First-principles data

| formula | symmetry | case | theory | result | experiment |
|---|---|---|---|---|---|
| UTiV2O10 | Fddd | - | r2SCAN | ρ 5.28 g/cm^3; crystal binding energy relative to isolated atoms 6.32 eV atom⁻¹ | - |
| InPS4 | I-4 | - | rev-vdW-DF2 | ρ 3.13 g/cm^3; energy relative to the most stable decomposition products -1 meV per atom | density = 3.177 g/cm³ (tetragonal, calculated from X-ray cell) |
| NaTh2N3 | Immm | - | PBEsol | ρ 8.76 g/cm^3 | - |
| CuIn3Ir2S8 | Imm2 | - | r2SCAN | ρ 6.21 g/cm^3; energy relative to the most stable decomposition products 18 meV per atom; crystal binding energy relative to isolated atoms 4.12 eV atom⁻¹ | - |
| SbNTeO7 | C2 | - | r2SCAN | ρ 4.31 g/cm^3; energy relative to the most stable decomposition products 70 meV per atom; crystal binding energy relative to isolated atoms 3.79 eV atom⁻¹ | - |
| Li2Cd2AsI3 | P-4m2 | - | r2SCAN+rVV10 | ρ 4.42 g/cm^3; energy relative to the most stable decomposition products 20 meV per atom; crystal binding energy relative to isolated atoms 2.51 eV atom⁻¹ | - |
| SrCa3Br4F4 | P4mm | - | vdW-DF3-opt2 | ρ 4.17 g/cm^3; energy relative to the most stable decomposition products 11 meV per atom | - |
| Nd2Ti2O7 | P-1 | NSP calculation | r2SCAN | ρ 6.04 g/cm^3 | Nd2Ti2O7 (P21/m): density = 5850 kg/m³, or 5.85 g/cm³ |
| NaCaAu4 | F-43m | - | r2SCAN | ρ 11.45 g/cm^3; energy relative to the most stable decomposition products 26 meV per atom; crystal binding energy relative to isolated atoms 3.36 eV atom⁻¹; DOS at E_F 0.39 per eV per atom | - |
| CaPoF6 | P1 | - | r2SCAN | ρ 5.01 g/cm^3; energy relative to the most stable decomposition products 13 meV per atom; crystal binding energy relative to isolated atoms 4.24 eV atom⁻¹ | - |
| AgHg2Te2I | Cmc21 | - | r2SCAN | ρ 6.87 g/cm^3; energy relative to the most stable decomposition products 8 meV per atom; crystal binding energy relative to isolated atoms 1.83 eV atom⁻¹ | - |
| La2SnS4 | I-42d | - | r2SCAN | ρ 5.16 g/cm^3; crystal binding energy relative to isolated atoms 5.16 eV atom⁻¹ | - |
| NaReO4 | I-42m | - | r2SCAN | ρ 5.03 g/cm^3; energy relative to the most stable decomposition products 49 meV per atom | NaReO4 (I41/a): density = 5.24 g/cm³ |
| NbWO5Cl | Pm | - | r2SCAN+rVV10 | ρ 5.20 g/cm^3; energy relative to the most stable decomposition products 67 meV per atom; crystal binding energy relative to isolated atoms 6.18 eV atom⁻¹ | - |
| Ba3Ge3I2 | C2/m | - | r2SCAN+rVV10 | ρ 5.06 g/cm^3; energy relative to the most stable decomposition products 65 meV per atom; crystal binding energy relative to isolated atoms 3.87 eV atom⁻¹; DOS at E_F 0.28 per eV per atom | - |
| CaY2Te3 | P-3m1 | - | r2SCAN+rVV10 | ρ 5.58 g/cm^3; energy relative to the most stable decomposition products 19 meV per atom; crystal binding energy relative to isolated atoms 4.74 eV atom⁻¹; DOS at E_F 0.38 per eV per atom | - |
| NaZrReH6 | F-43m | - | r2SCAN | ρ 6.55 g/cm^3; energy relative to the most stable decomposition products 26 meV per atom; crystal binding energy relative to isolated atoms 3.50 eV atom⁻¹ | - |
| Na2CuSbBr6 | R3 | - | r2SCAN+rVV10 | ρ 4.06 g/cm^3; energy relative to the most stable decomposition products 31 meV per atom; crystal binding energy relative to isolated atoms 2.83 eV atom⁻¹ | - |
| CoRu2Ga3Ge2 | P-1 | - | PBE | ρ 8.57 g/cm^3; energy relative to the most stable decomposition products 32 meV per atom; crystal binding energy relative to isolated atoms 4.53 eV atom⁻¹; DOS at E_F 0.08 per eV per atom | - |
| Yb2OF2 | P-3m1 | - | r2SCAN | ρ 9.50 g/cm^3; crystal binding energy relative to isolated atoms 5.32 eV atom⁻¹; DOS at E_F 0.209 per eV per atom | - |
| Au3In2 | P-3m1 | - | r2SCAN+rVV10 | ρ 13.10 g/cm^3; energy relative to the most stable decomposition products 17 meV per atom; crystal binding energy relative to isolated atoms 3.55 eV atom⁻¹; DOS at E_F 0.25 per eV per atom | - |
| BaIn6Sb2 | P4/mmm | - | r2SCAN | ρ 6.59 g/cm^3; energy relative to the most stable decomposition products 126 meV per atom; crystal binding energy relative to isolated atoms 2.66 eV atom⁻¹; DOS at E_F 0.44 per eV per atom | - |
| Mg2Pd5ZnB2 | P4/mbm | - | r2SCAN | ρ 8.27 g/cm^3; energy relative to the most stable decomposition products 78 meV per atom; crystal binding energy relative to isolated atoms 4.24 eV atom⁻¹; DOS at E_F 0.42 per eV per atom | - |
| 3R-AgRhO2 | - | - | r2SCAN+rVV10 | ρ 8.00 g/cm^3; energy relative to the most stable decomposition products 10 meV per atom; crystal binding energy relative to isolated atoms 4.41 eV atom⁻¹ | - |
| layered perovskite K2MgF4 | - | - | r2SCAN | ρ 2.86 g/cm^3; energy relative to the most stable decomposition products -2 meV per atom | density = 2.88 g/cm³ (pycnometry) |
| rock-salt TbSe | - | - | r2SCAN | ρ 8.24 g/cm^3; DOS at E_F 0.47 per eV per atom | - |
| La2MnGaO6 | C2/m | - | r2SCAN | ρ 6.88 g/cm^3; crystal binding energy relative to isolated atoms 6.06 eV atom⁻¹ | - |
| Cs2PbBi2 | Ibam | - | r2SCAN+rVV10 | ρ 5.91 g/cm^3; crystal binding energy relative to isolated atoms 2.31 eV atom⁻¹ | - |
| NbTc | Pm-3m | - | r2SCAN | ρ 9.90 g/cm^3; energy relative to the most stable decomposition products -137 meV per atom; crystal binding energy relative to isolated atoms 6.77 eV atom⁻¹; DOS at E_F 0.27 per eV per atom | - |
| CsNaAc2O4 | P63/mmc | - | r2SCAN | ρ 6.95 g/cm^3; energy relative to the most stable decomposition products 39 meV per atom; crystal binding energy relative to isolated atoms 5.25 eV atom⁻¹ | - |
| Sr2(BH4)I3 | P3m1 | - | LDA | ρ 4.19 g/cm^3 | - |
| K2Cd3Br8 | R-3m | - | r2SCAN+rVV10 | ρ 4.10 g/cm^3; energy relative to the most stable decomposition products 33 meV per atom; crystal binding energy relative to isolated atoms 2.68 eV atom⁻¹ | - |